Q: What does DFT (r2SCAN) give for Eu7H12Br2 (P-6)?
A: The other spins edge below the valence band top is 3.02 eV and the other spins edge above the conduction band bottom is 0.62 eV.

Q: What does r²SCAN+U+rVV10 give for Pb2CuCl6 (P21/c)?
A: The other spins edge below the valence band top is 0.10 eV and the other spins edge above the conduction band bottom is 2.70 eV.